We ran r²SCAN on an O atom (bonded to 1 Ga and 2 Zn; 2.74 Å from the defect) at an O vacancy holding one H (charge +1; as H on metal; the missing O was bonded to 1 Ga and 3 Zn; nearest metals Ga at 1.8 Å, Zn at 2.1 Å, Zn at 2.3 Å, Zn at 2.8 Å and Zn at 2.9 Å) in amorphous InGaZnO₄ cooled from the melt at 270 K/ps (remark: not checked against measurements; a learned potential made the glass; without the cell's charged background, about 0.2 eV higher per unit of positive charge; with the core hole its sign may differ) and found that its ΔEB(O 1s, initial state) with respect to the pristine-film O average is -0.29 eV and its initial-state chemical shift of the O 1s XPS binding energy from the same atom's defect-free value is 0.23 eV.